Calculated properties

Compound	System	Functional	Remark	Result
silicon (amorphous, hydrogenated, 10 at.% H, cell formula H₁₂Si₁₀₈)	reaction Si-H + H2O → Si-OH + H2 of one molecule with one Si-H bond, at one 1.49 Å bond picked as typical, with the attacked Si bonded to H at 1.49, H at 1.49, Si at 2.34 and Si at 2.36 Å, and the leaving H to 1 Si, with the molecule beside it, before it reacts	r2SCAN+rVV10	a learned potential made the glass	separation between the Si under attack and the departing H 1.49 Å; Si(attacked)–O(molecule) distance 2.87 Å; O(molecule)–H(transferred) distance 0.98 Å; interatomic distance from the departing H to the transferring H 2.12 Å
amorphous silicon nitride with 20 at.% incorporated H (SiN:H, simulated as Si₄₄N₆₂H₂₆)	reaction Si-H + CH3OH → Si-OCH3 + H2 of one molecule with one Si-H bond, at one 1.49 Å bond picked for a low product, with the attacked Si bonded to 1 H and 3 N, and the leaving H to 1 Si, with the molecule beside it, before it reacts	r2SCAN+rVV10	the glass is a bond-switching model	separation between the Si under attack and the departing H 1.48 Å; Si(attacked)–O(molecule) distance 3.66 Å; O(molecule)–H(transferred) distance 0.97 Å; interatomic distance from the departing H to the transferring H 3.14 Å
non-crystalline SiCN hydrogenated to 21 at.% H (cell formula Si₄₆N₃₂C₂₆H₂₈)	reaction Si-H + NH3 → Si-NH2 + H2 of one molecule with one Si-H bond, at one 1.48 Å bond picked as typical, with the attacked Si bonded to 1 H, 1 N and 2 C, and the leaving H to 1 Si, with the molecule beside it, before it reacts	r2SCAN+rVV10	the glass is a bond-switching model	separation between the Si under attack and the departing H 1.48 Å; Si(attacked)–N(molecule) distance 4.51 Å; N(molecule)–H(transferred) distance 1.02 Å; interatomic distance from the departing H to the transferring H 3.13 Å
hydrogenated amorphous SiC with 42 atomic percent hydrogen (simulated as Si₄₀C₄₄H₆₀)	reaction Si-H + HCl → Si-Cl + H2 of one molecule with one Si-H bond, at one 1.49 Å bond picked for a low transition state and for a low product, with the attacked Si bonded to 1 H and 3 C, and the leaving H to 1 Si, with the molecule beside it, before it reacts	r2SCAN+rVV10	the glass is a bond-switching model	separation between the Si under attack and the departing H 1.52 Å; Si(attacked)–Cl(molecule) distance 3.78 Å; Cl(molecule)–H(transferred) distance 1.32 Å; interatomic distance from the departing H to the transferring H 1.38 Å
non-crystalline SiCN hydrogenated to 39 at.% H (cell formula Si₃₆N₂₂C₂₈H₅₄)	reaction Si-H + HF → Si-F + H2 of one molecule with one Si-H bond, at one 1.5 Å bond picked as typical, with the attacked Si bonded to 1 H, 1 N and 2 C, and the leaving H to 1 Si, with the molecule beside it, before it reacts	r2SCAN+rVV10	the glass is a bond-switching model	separation between the Si under attack and the departing H 1.49 Å; Si(attacked)–F(molecule) distance 3.96 Å; F(molecule)–H(transferred) distance 1.00 Å; interatomic distance from the departing H to the transferring H 2.80 Å
silicon-rich amorphous SiN:H containing 13 at.% hydrogen (modeled as Si₅₂N₅₆H₁₆)	reaction Si-H + HF → Si-F + H2 of one molecule with one Si-H bond, at one 1.49 Å bond picked for a low product, with the attacked Si bonded to 1 H and 3 N, and the leaving H to 1 Si, with the molecule beside it, before it reacts	r2SCAN+rVV10	the glass is a bond-switching model	separation between the Si under attack and the departing H 1.47 Å; Si(attacked)–F(molecule) distance 3.20 Å; F(molecule)–H(transferred) distance 1.01 Å; interatomic distance from the departing H to the transferring H 2.83 Å